## N-on-O substitutional defect near the amorphous SiO$_2$/amorphous InGaZnO$_4$ heterointerface, 6.5 Å into the amorphous InGaZnO4 from interface 1, at a site bonded to 1 Ga + 1 In + 1 Zn
HSE06 results
remark: one site in one model; includes a wider rearrangement of the stack; a lower state of another sort isn't counted; not converged with the cell's size; an unsure charge correction; this method missed its lab check
effective correlation energy U (charge +4): 1.27 eV

## hydroxylated (0001) surface of hexagonal La$_2$O$_3$ with 10.0 OH groups per nm², reaction O-H* + O-Ta(NtBu)(NEt2)2* → (O)2Ta(NtBu)(NEt2)* + HNEt2 (later ligand exchange; following O-H* + Ta(NtBu)(NEt2)3 → O-Ta(NtBu)(NEt2)2* + HNEt2; the grafted Ta is bonded to one O and one OH of the surface), 1.20 nm² cell
ωB97M-V//r²SCAN+rVV10 results
remark: r2SCAN+rVV10 missed its lab check on barriers; may be largely strain; other bonds change too
activation barrier: 0.51 eV
reverse barrier (from the adsorbed products): 0.33 eV